Computed values

compound & system & functional & remark & stable charge across the gap of β-Ga2O3 [e] \\
\hline
Sn on Ga's site near the interface of amorphous Al2O3 on β-Ga2O3(-201) & 7.0 Å into β-Ga2O3 from interface 1 & HISS & one site in one model; shallow levels aren't counted & 1 \\